Simulation summary

## TaCuGa2 in P4/mmm, no. 123, Ta-site Hf (Hf(Ta)), site fraction 1/8
DFT-PBEsol results
substitution energy: -0.9 eV

## ordered In0.5Ga0.5Se in C2/m, no. 12
HSE06+D3 results
lattice constant a: 34.26 Å
lattice constant b: 3.889 Å
lattice constant c: 6.775 Å
density: 5.129 g/cm³
mean distance to the nearest neighbour: 2.511 Å
β of the conventional cell: 100.7 °